First-principles data

K3MnF6 (P21/c) was studied in r2SCAN+U, where its 300 K effective density of valence-band states NV equals 1.1e+21 per cm³, its E(VB) − E(VB−1) in the spin channel of the valence-band maximum equals 0.00 eV and its splitting between the highest spin-up and highest spin-down valence states equals 2.27 eV. V(SO₄)₂ (#12) was studied in r2SCAN+U+rVV10, where its μ_0M_s equals 0.085 T. Hf₂FeNiBi₂ (#122) was studied in r2SCAN + spin-orbit coupling, where its SOC-induced valence-band spin splitting equals 19 meV, its linear-in-k valence-band spin-splitting parameter equals 0.09 eV Å and its conduction band spin-splitting energy equals 2 meV. Y₃Cu₂Ag (#123) was studied in r2SCAN (remark: metallic, and in good metals electrons carry most of the heat), where its Wiedemann–Franz estimate of κe at T = 300 K equals 32 W m-1 K-1, its bulk-to-shear modulus ratio equals 2.15, its vl equals 4.34 km/s, its transverse acoustic velocity equals 2.32 km/s, its average elastic wave velocity vm equals 2.60 km/s, its θ_Debye equals 277 K and its amorphous limit of the lattice thermal conductivity equals 0.64 W m-1 K-1. Ba3RhSn3 (C2/m) was studied in r2SCAN, where its nearest-neighbour bond length d(Rh–Sn) equals 2.67 Å, its Sn–Sn nearest-neighbor distance equals 2.99 Å, its nearest-neighbour bond length d(Ba–Rh) equals 3.45 Å and its nearest-neighbour bond length d(Ba–Sn) equals 3.46 Å. Within r2SCAN, K₅In₃F₁₄ (#128) is found to have an effective mass of electrons in the (001) plane of 0.64 m0 and a conduction-band effective mass along c of 0.70 m0. Within r2SCAN, Li₃InU₃Se₈ (#166) is found to have a μ_0M_s of 0.24 T and a DOS spin polarization at EF of 92 %. Y₂InNpO₈ (#65) was studied in r2SCAN, where its conduction-band effective mass along b equals 44 m0.